First-principles data

the N-decorated V_O near the interface between amorphous Al2O3 and monolayer MoS2 (1.5 Å into the a-Al2O3 from interface 1) was studied in TASK (remark: one site in one model; shallow levels aren't counted; includes a wider rearrangement of the stack; the defect moves or rebonds away from this site; its depth differs with its charge), where its stable charge with the Fermi level at the VBM of monolayer MoS2 equals 2 e and its stable charge with the Fermi level at the CBM of monolayer MoS2 equals -1 e.